Calculated properties

## TcCuO4 in P3121
r2SCAN+U+rVV10 results
calculated minimum direct energy gap: 1.60 eV

## Mo8GdCa7Sr8Ba8O47N in P1
DFT-r2SCAN results
frequency of the lowest Γ-point optical mode: 60 cm^-1

## Ti2Ge in Pnma
DFT-r2SCAN results
remark: the magnetic order is undecided
net magnetic moment μ: 0.0 μB/atom

## Pt3Ni5W4 in P2, (010) surface, spin-restricted
DFT-r2SCAN results
surface energy per unit area: 2.6 J/m2

## Sn6PtY2 in Cmmm
DFT-r2SCAN results
formation enthalpy: -0.6 eV atom⁻¹

## Sc4C2SBr in P-6m2
DFT-r2SCAN results
V/N: 16 Å^3/atom

## Al3CuTi5 in P63/mcm, (11-22) surface
DFT-r2SCAN results
surface energy per unit area: 1.9 J/m2

## CuSrGe in Pnma
DFT-r2SCAN results
V/N: 24 Å^3/atom

## SnCu2P in R-3m
DFT-r2SCAN results
net magnetic moment μ: 0.0 μB/atom

## Pd2Se3 in Pmmn
DFT-HSE06 results
calculated minimum direct energy gap: 1.02 eV

## ReCuAgCl6 in R3
r2SCAN+rVV10 results
volumetric mass density: 4.75 g cm⁻³
energy relative to competing phases: 37 meV atom⁻¹
cohesion energy: 3.36 eV atom⁻¹

## Ti3KN4 in R-3m
DFT-PBEsol results
volumetric mass density: 4.55 g cm⁻³
energy relative to competing phases: 24 meV atom⁻¹
total DOS at the Fermi energy: 0.30 per eV per atom

## wurtzite AlP in P63mc
r2SCAN+rVV10 results
G: 50 GPa
elastic modulus (E): 126 GPa

## monoclinic As2Se3 in P21/c
r2SCAN+D4 results
volumetric mass density: 4.57 g cm⁻³
energy relative to competing phases: 18 meV atom⁻¹
lab value: density 4.85 g/cm³ (monoclinic, single crystal, 293 K)

## InGa4As5 in P21
DFT-HSE06 results
calculated VBM–CBM gap: 1.2 eV
lab value: Ga0.8In0.2As (alloy, F-43m): band gap 1.13 eV (film, 300 K, direct, epitaxial single crystal on (100) GaAs, n = 1e17 to 1e18 cm-3, electroreflectance)

## Al4Ru4Fe4Nb3Ta in P-43m, temperature: 300
a constant relaxation time in r2SCAN with spin-orbit coupling results
Seebeck coefficient α (no doping, 300 K): -98 μV/K